First-principles data

Crystal & Symmetry & Functional & Result \\
\hline
SrPt5Ge2 & Immm & r²SCAN & NN Pt–Ge separation 2.42 Å; NN Sr–Ge separation 3.19 Å \\
LaMg2Pd9 & P4/mmm & r²SCAN & NN Mg–Pd separation 2.75 Å; first-neighbor distance r(Pd–Pd) 2.76 Å; NN La–Pd separation 2.90 Å \\
LiScUSe4 & Imma & r2SCAN+rVV10 & NN Li–Se separation 2.59 Å; NN Sc–Se separation 2.72 Å; NN U–Se separation 2.82 Å \\
ordered Ba0.75Ca0.25Se & P4/mmm & r2SCAN+rVV10 & NN Ca–Se separation 3.04 Å; NN Ba–Se separation 3.14 Å \\
Ni3Ir & Cmmm & r²SCAN & NN Ni–Ir separation 2.54 Å; first-neighbor distance r(Ni–Ni) 2.54 Å \\
Ca2RhO4 & Cmmm & r²SCAN & NN Rh–O separation 2.03 Å; NN Ca–O separation 2.32 Å \\
Pd8Pt2Te & C2/m & r²SCAN & first-neighbor distance r(Pd–Pd) 2.74 Å; NN Pd–Pt separation 2.75 Å; NN Pd–Te separation 2.79 Å \\
Li3Pm2DyTe6 & C2/m & r2SCAN+rVV10 & NN Li–Te separation 3.03 Å; NN Dy–Te separation 3.07 Å; NN Pm–Te separation 3.13 Å \\